Computed values

Mg$_{4}$NiO$_{5}$ [P$\bar{3}$m1] | r2SCAN+U | theoretical density: 4.22 g cm⁻³ | energy above the convex hull of competing phases: 11 meV per atom
CdGeTe$_{2}$ [Pnma] | r2SCAN+rVV10 | theoretical density: 5.78 g cm⁻³ | energy above the convex hull of competing phases: 91 meV per atom | cohesive energy per atom: 2.80 eV atom⁻¹
Dy$_{2}$Ge$_{2}$O$_{7}$ [Fd$\bar{3}$m] | r²SCAN | volume per atom: 11 A^3/atom
Au3Ga [Cmce] | r²SCAN | ratio of the second-largest to the largest principal plasma energy: 0.99 | flat-surface solar absorptance: 24 % | T$_{vis}$ (daylight, 200 nm thick film): 0.00 % | plasmonic figure of merit −ε′/ε″ at 555 nm: 0.94 | R at 555 nm: 69 % | absolute reflectance anisotropy between polarizations at 555 nm: 3 points
Mo$_{3}$NaSe$_{5}$Tc$_{3}$Te$_{3}$ [P1] | r2SCAN+rVV10 | magnetic moment per atom: 0.0 μB per atom
DyTaN2(102) slab [Pnma] | r²SCAN | workfunction: 2.5 eV
AlBe$_{2}$CuS$_{4}$ [I$\bar{4}$] | r²SCAN | volume per atom: 16 A^3/atom
columbite MnNb$_{2}$O$_{6}$ | r2SCAN+U | magnetic moment per atom: 0.0 μB per atom
CuLi [R$\bar{3}$m] | phonons alone in r2SCAN, at 300 K | electronic mean free path ℓ at T = 300 K calculated with r²SCAN: 10.4 nm
CTa(01$\bar{1}$2) slab [R$\bar{3}$m] | r²SCAN | surface energy γ: 2.3 J/m2 [observed: CTa (phase not stated): mean surface energy 1.29 J/m² (1373 K)]
Al$_{10}$Li$_{5}$N$_{20}$Nb$_{3}$V$_{2}$ [P2$_{1}$/m] | r²SCAN | volume per atom: 10 A^3/atom
monoclinic wolframite-type CuO$_{4}$W | r2SCAN+U | theoretical band gap: 2.0 eV [observed: CuO4W (P-1): band gap 2.3 eV]
Be$_{31}$O$_{32}$Zn [P$\bar{4}$3m], temperature: 300 | Boltzmann equation in PET-MAD, on a structure that the potential relaxed and DFT didn't | MLIP-BTE ratio of four-phonon to total scattering for heat-conducting modes at T = 300 K: 2.7 % | Λ$_{50}$ at 300 K (phonon BTE, MLIP): 53.7 nm | a-axis lattice thermal conductivity at 300 K (BTE, machine-learned potential): 81.33 W m-1 K-1 | b-axis lattice thermal conductivity at 300 K (machine-learned interatomic potential, phonon BTE): 81.33 W m-1 K-1 | lattice contribution to the c-axis thermal conductivity at 300 K from Boltzmann transport theory with a machine learning potential (MLP): 81.33 W m-1 K-1
β-Ga$_{2}$O$_{3}$ [C2/m] | strained cells' levels (r2SCAN, without spin-orbit coupling) | electron DP constant: 7.4 eV
MnNiZn [Cmcm] | r²SCAN | mean linear thermal expansion coefficient at 300 K within the full quasi-harmonic approximation (r2SCAN): 16.0 10⁻⁶/K | absolute ratio of negative- to positive-Grüneisen mode contributions to thermal expansion at 300 K, calculated with r²SCAN: 0.00 %
BaBe3O4 [P-62c] | r²SCAN | volume per atom: 11 A^3/atom